{"formula": "the gas-phase ion-pair formation e⁻ + Si(vinyl)F3 → Si(vinyl)F2⁺ + F⁻ + e⁻", "xc": "ωB97M-V//ωB97X-D3(BJ)", "remark": "not checked against measurements", "thermodynamic threshold (T = 0 K) [eV]": 11.02}
{"formula": "the gas-phase dissociative ionization e⁻ + LuF2 → LuF + F⁺ + 2 e⁻", "xc": "r²SCAN-D4//ωB97X-D3(BJ)", "remark": "not checked against measurements", "thermodynamic threshold (T = 0 K) [eV]": 23.71}
{"formula": "electron-impact fragmentation of MoBr2(CO)2 gas into the anion MoBr2(CO)⁻ and the cation CO⁺", "xc": "B2GP-PLYP-D3(BJ)//ωB97X-D3(BJ)", "remark": "not checked against measurements", "thermodynamic threshold (T = 0 K) [eV]": 13.48}
{"formula": "S⁻ production by DEA to gas-phase AsS2 with AsS as the neutral fragment", "xc": "B2GP-PLYP-D3(BJ)//ωB97X-D3(BJ)", "remark": "not checked against measurements", "thermodynamic threshold (T = 0 K) [eV]": 0.59}
{"formula": "gas-phase ion-pair formation e⁻ + SeH(OiPr) → SeH⁻ + OiPr⁺ (rearranged) + e⁻", "xc": "ωB97M-V//ωB97X-D3(BJ)", "remark": "not checked against measurements", "thermodynamic threshold (T = 0 K) [eV]": 5.64}
{"formula": "the gas-phase ion-pair formation e⁻ + Te(SiH3) → Te⁻ + SiH3⁺ + e⁻", "xc": "PBE0-D3(BJ)//ωB97X-D3(BJ)", "remark": "not checked against measurements", "thermodynamic threshold (T = 0 K) [eV]": 8.99}
{"formula": "S⁻ formation from gas-phase ScS by electron attachment with loss of atomic Sc", "xc": "B2GP-PLYP-D3(BJ)//ωB97X-D3(BJ)", "remark": "not checked against measurements", "thermodynamic threshold (T = 0 K) [eV]": 2.84}
{"formula": "gas-phase dissociative ionization e⁻ + ZnEt2(NMe3) → ZnEt(NMe3) + C2H5⁺ + 2 e⁻", "xc": "B2GP-PLYP-D3(BJ)//ωB97X-D3(BJ)", "remark": "not checked against measurements", "thermodynamic threshold (T = 0 K) [eV]": 10.92}
{"formula": "the gas-phase dissociative electron attachment e⁻ + GeCl3(Me-amd) → GeCl3 + Me-amd⁻", "case": "Me-amd: N,N'-dimethylacetamidinato", "xc": "PBE0-D3(BJ)//ωB97X-D3(BJ)", "remark": "not checked against measurements", "thermodynamic threshold (T = 0 K) [eV]": 1.65}
{"formula": "gas-phase dissociative ionization e⁻ + acac → CH3CCHC(O)CH3⁺ + O + 2 e⁻", "case": "parent molecule: the neutral radical of the acetylacetonato ligand", "xc": "B2GP-PLYP-D3(BJ)//ωB97X-D3(BJ)", "remark": "not checked against measurements", "thermodynamic threshold (T = 0 K) [eV]": 12.77}
{"formula": "gas-phase dissociative electron attachment e⁻ + HfCp(NH2)3 → Hf(NH2)3⁻ + Cp", "xc": "PBE0-D3(BJ)//ωB97X-D3(BJ)", "remark": "not checked against measurements", "thermodynamic threshold (T = 0 K) [eV]": 4.04}
{"formula": "the gas-phase dissociative electron attachment e⁻ + AlMeCl → AlMe + Cl⁻", "xc": "ωB97M-V//ωB97X-D3(BJ)", "remark": "not checked against measurements", "thermodynamic threshold (T = 0 K) [eV]": -0.08}
{"formula": "the gas-phase dissociative electron attachment e⁻ + COBr2 → COBr⁻ (as loosely held pieces) + Br", "xc": "ωB97M-V//ωB97X-D3(BJ)", "remark": "not checked against measurements", "thermodynamic threshold (T = 0 K) [eV]": -1.23}
{"formula": "electron-induced dipolar dissociation of gaseous TaBr5 into Br⁻ and TaBr4⁺", "xc": "B2GP-PLYP-D3(BJ)//ωB97X-D3(BJ)", "remark": "not checked against measurements", "thermodynamic threshold (T = 0 K) [eV]": 6.51}
{"formula": "electron-impact fragmentation of RuF(CO)4 gas into the anion RuF(CO)3⁻ and the cation CO⁺", "xc": "PBE0-D3(BJ)//ωB97X-D3(BJ)", "remark": "not checked against measurements", "thermodynamic threshold (T = 0 K) [eV]": 12.39}
{"formula": "the gas-phase dissociative ionization e⁻ + ClNO2 → NO2⁺ + Cl + 2 e⁻", "xc": "B2GP-PLYP-D3(BJ)//ωB97X-D3(BJ)", "remark": "not checked against measurements", "thermodynamic threshold (T = 0 K) [eV]": 10.84}
{"formula": "gas-phase dissociative electron attachment e⁻ + MoCp2Me → MoCpMe + Cp⁻", "xc": "B2GP-PLYP-D3(BJ)//ωB97X-D3(BJ)", "remark": "not checked against measurements", "thermodynamic threshold (T = 0 K) [eV]": 2.60}
{"formula": "gas-phase dissociative electron attachment e⁻ + GaCl(OMe) → Ga(OMe) + Cl⁻", "xc": "B2GP-PLYP-D3(BJ)//ωB97X-D3(BJ)", "remark": "not checked against measurements", "thermodynamic threshold (T = 0 K) [eV]": -1.39}
{"formula": "gas-phase ion-pair formation e⁻ + GeF4(PMe3) → GeF3(PMe3)⁺ (as loosely held pieces) + F⁻ + e⁻", "xc": "r²SCAN-D4//ωB97X-D3(BJ)", "remark": "not checked against measurements", "thermodynamic threshold (T = 0 K) [eV]": 7.29}
{"formula": "gas-phase ion-pair formation e⁻ + ZrCpCl3 → ZrCpCl2⁺ + Cl⁻ + e⁻", "xc": "B2GP-PLYP-D3(BJ)//ωB97X-D3(BJ)", "remark": "not checked against measurements", "thermodynamic threshold (T = 0 K) [eV]": 8.14}
{"formula": "electron-impact fragmentation of PtBr2(CO) gas into the anion PtBr2⁻ and the cation CO⁺", "xc": "PBE0-D3(BJ)//ωB97X-D3(BJ)", "remark": "not checked against measurements", "thermodynamic threshold (T = 0 K) [eV]": 12.33}
{"formula": "gas-phase ion-pair formation e⁻ + Hmmp → CH3OCHC(CH3)2OH⁺ + H⁻ + e⁻", "case": "parent molecule: 1-methoxy-2-methyl-2-propanol", "xc": "r²SCAN-D4//ωB97X-D3(BJ)", "remark": "not checked against measurements", "thermodynamic threshold (T = 0 K) [eV]": 9.61}
{"formula": "dissociative electron attachment to gas-phase WSF3 yielding WF3⁻ + S", "xc": "ωB97M-V//ωB97X-D3(BJ)", "remark": "not checked against measurements", "thermodynamic threshold (T = 0 K) [eV]": 3.57}
{"formula": "gas-phase dissociative electron attachment e⁻ + SiMeCl2 → SiCl2⁻ + CH3", "xc": "r²SCAN-D4//ωB97X-D3(BJ)", "remark": "not checked against measurements", "thermodynamic threshold (T = 0 K) [eV]": 0.79}
{"formula": "gas-phase dissociative electron attachment e⁻ + Al(Me-amd) → Al + Me-amd⁻", "case": "Me-amd: N,N'-dimethylacetamidinato", "xc": "r²SCAN-D4//ωB97X-D3(BJ)", "remark": "not checked against measurements", "thermodynamic threshold (T = 0 K) [eV]": 2.60}
{"formula": "electron-induced dipolar dissociation of gaseous SF3Br into Br⁻ and SF3⁺", "xc": "r²SCAN-D4//ωB97X-D3(BJ)", "remark": "not checked against measurements", "thermodynamic threshold (T = 0 K) [eV]": 7.02}
{"formula": "gas-phase ion-pair formation e⁻ + Ir(hfac)(cod) → Ir(cod)⁺ + hfac⁻ + e⁻", "case": "cod: 1,5-cyclooctadiene, hfac: hexafluoroacetylacetonato", "xc": "r²SCAN-D4//ωB97X-D3(BJ)", "remark": "not checked against measurements", "thermodynamic threshold (T = 0 K) [eV]": 7.28}
{"formula": "gas-phase dissociative ionization e⁻ + GaCl(OiPr) → Ga(OiPr)⁺ + Cl + 2 e⁻", "xc": "B2GP-PLYP-D3(BJ)//ωB97X-D3(BJ)", "remark": "not checked against measurements", "thermodynamic threshold (T = 0 K) [eV]": 11.00}
{"formula": "the gas-phase dissociative electron attachment e⁻ + GaCl3(NH3) → GaCl2(NH3) + Cl⁻", "xc": "B2GP-PLYP-D3(BJ)//ωB97X-D3(BJ)", "remark": "not checked against measurements", "thermodynamic threshold (T = 0 K) [eV]": 0.98}
{"formula": "gas-phase dissociative ionization e⁻ + ZrCpMe → ZrCp + CH3⁺ + 2 e⁻", "xc": "CCSD(T)//ωB97X-D3(BJ)", "remark": "not checked against measurements; a ground state's spin is unsure", "thermodynamic threshold (T = 0 K) [eV]": 12.96}
{"formula": "the gas-phase ion-pair formation e⁻ + NbEtF4 → NbF4⁻ + C2H5⁺ + e⁻", "xc": "r²SCAN-D4//ωB97X-D3(BJ)", "remark": "not checked against measurements", "thermodynamic threshold (T = 0 K) [eV]": 9.16}
{"formula": "the gas-phase dissociative ionization e⁻ + RhCl(CO)3 → RhCl(CO)2⁺ + CO + 2 e⁻", "xc": "ωB97M-V//ωB97X-D3(BJ)", "remark": "not checked against measurements", "thermodynamic threshold (T = 0 K) [eV]": 10.45}